First-principles data

r2SCAN run on N_O in amorphous Ga-Zn oxide (Ga:Zn = 1:1), O site, d(Ga–O) = 1.85, 1.86, 1.87 Å in the defect-free cell (remark: a learned potential made the glass; not checked against measurements, and a related check on crystals missed; the RPA puts such levels lower in energy; one site in one model) finished: transition level ε(1+/1-) measured down from the CBM = 1.12 eV
HISS run on In on Si's site with added H near the interface of SiO2 on Si0.75Ge0.25(001) strained to Si, Si0.75Ge0.25 side of interface 1, d = 3.5 Å (remark: one site in one model; not checked against measurements) finished: passivation reaction energy E_r (products minus reactants) using H2 molecules as the reference, with the Fermi level halfway between the Si0.75Ge0.25 band edges = 0.36 eV
HSE06+D3(BJ) run on interstitial H defect in the near-interface region of an amorphous Al2O3/monolayer MoS2 stack, depth of 5.7 Å in amorphous Al2O3 from interface 2, 1 O neighbor(s) in charge state +1, 2 Al neighbor(s) in charge state -1 (remark: one site in one model; a metastable level; this method missed its lab check) finished: CTL (0/-1) referenced to the VBM of single-layer MoS2 = 0.33 eV, ε(0/-1) below the CBM of monolayer MoS2 = 1.79 eV, defect level (0/-1) above E_V of a-Al2O3 = 1.20 eV, trap depth below the conduction band of amorphous Al2O3, 0/-1 transition = 4.24 eV
rev-vdW-DF2 run on Al(111) (clean surface), ordered monolayer of the phosphonic acid C2H7O3P (R-PO(OH)2 → RPO3H* + ½ H2, R = ethyl), Γ = 4.84 molecules nm⁻², 1/cell finished: average number of bonds to the surface = 2 per molecule, mean molecule–substrate oxygen–aluminum bond distance = 1.96 Å
HSE06 run on ferroelectric LN, B_O, chemical potentials referenced to the elemental phases (remark: an unsure finite-size correction; not checked against measurements) finished: midgap formation energy = -1.19 eV
r2SCAN run on amorphous oxide with a metal composition of In:Ga:Zn = 1:3:2, Ga atom (bonded to 4 O; 3.38 Å from the defect) at an O vacancy with one H 2.6 Å away (charge -1; as H on metal; the missing O was bonded to 1 Ga and 3 Zn; the metals nearest to the vacant site are Ga at 1.5 Å, Zn at 1.7 Å, Zn at 1.8 Å, Zn at 3.0 Å and Ga at 3.3 Å) (remark: not checked against measurements; a learned potential made the glass; metals trap two of the electrons, and in HSE06 such forms are almost never as stable as charge +1; without the cell's charged background, about 0.2 eV higher per unit of positive charge; with the core hole its sign may differ) finished: Ga 1s XPS binding energy shift (initial-state approximation) referenced to the mean of all Ga sites in the defect-free film = 0.06 eV, defect-induced initial-state shift in the Ga 1s binding energy of the same atom = -0.06 eV
RPBE//rev-vdW-DF2 run on dissociation of adsorbed HCOOH to adsorbed CHOH and O on Ru(0001) with 2.5 preadsorbed acetylacetonate ligands per nm², 1.59 nm² cell, acac: acetylacetonate (remark: the reactant is unbound in this method, so this means little) finished: forward activation barrier from the adsorbed reactant = 0.53 eV
rev-vdW-DF2//r2SCAN+rVV10 run on amorphous Al2O3 with 7.2 F per nm², etch step *AlF2 + *O + HF(g) + HF(g) → *AlF2-F + *O-H + HF(g) (HF splitting its H-F bond over AlF2 and O, with a second HF as the proton's relay), at a site with one Al that starts bonded to F at 1.65, F at 1.72, O at 1.79 and O at 1.82 Å, 1.11 nm² cell (remark: not checked against measurements; one patch of a glass that a learned potential made; one site of one small amorphous model; other bonds change too; the surface is metastable, as it has a lower form) finished: reaction energy ΔE at the most favourable site found (isolated reactants to isolated products) = -1.85 eV
HSE06-D3(BJ) on r2SCAN+rVV10 geometries run on single Se atom on free-standing monolayer hexagonal BN with a one-ring nanopore of six missing atoms, rimmed by 6 atoms each with one H, atom at the site where it lands finished: theoretical Γ-point band gap (72-atom sheet supercell) = 3.81 eV
r2SCAN run on MoN (molybdenum mononitride) (space group Pnma, orthorhombic), Ga_Mo (remark: not checked against measurements; the perfect host can distort, which makes this less sure) finished: defect formation energy of dissolved Ga, chemical potentials fixed by bulk Ga and bulk Mo = 1.99 eV
r2SCAN+rVV10 on rev-vdW-DF2 geometries run on W(110) (clean surface), ordered monolayer of the sulfonic acid C18H38O3S (R-SO3H → RSO3* + ½ H2, R = octadecyl), Γ = 4.72 molecules nm⁻², 1/cell (remark: this kind of calculation missed its lab check; such changes were mostly too negative; its size may be too small, as electrons may leak into the layer) finished: work function change upon coating = -3.58 eV
r2SCAN+rVV10 run on Ni(100) with adsorbed NH2 and no other surface species or termination layer, non-dissociative adsorption, θ = 1.04 nm⁻² (remark: this method missed its lab check) finished: E_slab+ads − E_slab − E_ads,free = -3.45 eV
r2SCAN with a full core hole run on amorphous oxide with a metal composition of In:Ga:Zn = 10:1:1, O atom (neighbours Zn at 1.90 Å (which has 5 O), In at 2.13 Å (5 O), In at 2.14 Å (6 O)), pristine, quenched model 5, 1 eV broadening, energies calibrated against the measured ZnO peak (remark: such values missed their lab check; a learned potential made the glass) finished: O K-edge onset energy (σ = 0.25 Mb) = 530.81 eV, center of gravity of the O K-edge absorption from 528 to 548 eV = 538.32 eV, energy of the 1st of 5 peaks in the oxygen K-edge X-ray absorption spectrum = 533.0 eV, energy of the 2nd of 5 maxima in the oxygen K-edge X-ray absorption spectrum = 536.2 eV, O K-edge photoabsorption peak location (no. 3 of 5) = 538.4 eV, O K-edge NEXAFS peak position (4th of 5) = 544.3 eV
r2SCAN-D4//ωB97X-D3(BJ) run on reactant complex (RC) for NbBr5 + (CH3)3CNH2 → Nb((CH3)3CNH)Br4 + HBr (protolysis, gas phase), multiplicity = 1 (remark: not checked against measurements) finished: enthalpy change from the free reactants at 298 K = -102.3 kJ/mol
RPBE//rev-vdW-DF2 run on the reaction Mo(CH2CHCHCH2)3* → Mo(CH2CHCHCH2)2(CH2CHCHCH)* + H* on Mo(110) precovered with 1.7 CH2CHCHCH2 per nm², 1.75 nm² cell (remark: any barrier to entering the layer is left out) finished: E_TS − E(gas-phase reactant) = 0.14 eV
CCSD(T)//ωB97X-D3(BJ) run on gas-phase formation of Co(SiH3)Cl and SiH3Cl from CoCl2 and Si2H6 by silylation (remark: not checked against measurements; its basis overbinds saddles with such heavy atoms, so the barrier is probably too low) finished: activation enthalpy ΔH‡ at 298 K (quartet pathway, relative to isolated reactants) = 76.6 kJ/mol